Simulation summary

| Crystal | Case | Theory | Result |
|---|---|---|---|
| Si(111) terminated with one H per outermost Si atom | etch step (*Si)3SiH + H2O2(g) → (*Si)2SiH(OH) + *Si(OH) (H2O2 breaking the Si-Si back bond), 1.15 nm² surface cell | r2SCAN+rVV10 | zero-point energy contribution to the adsorption energy prior to reaction 0.04 eV; zero-point energy correction to the reaction energy, from separated reactants to product 0.08 eV |
| α-quartz SiO₂(0001) with a geminal silanol density of 9.7 nm⁻² | etch step (*O)SiF3 + PF5(g) → *OPF4 + SiF4(g) (PF5 breaking the last Si-O back bond; once the site has reacted with 1 HF), 1.44 nm² surface cell | r2SCAN+rVV10 | zero-point contribution to the adsorption energy of the reactant 0.03 eV |